Task: estimate the r2SCAN result for nitrogen substituting for oxygen in amorphous InGaZnO4 with a low density of 4.75 g/cm³ (oxygen site, original nearest neighbors: Ga 1.80 Å, Zn 1.91 Å, Zn 2.10 Å) (remark: a learned potential made the glass; not checked against measurements, and a related check on crystals missed; the RPA puts such levels lower in energy; one site in one model).
Answer: transition level below conduction band (+1/-1) 0.83 eV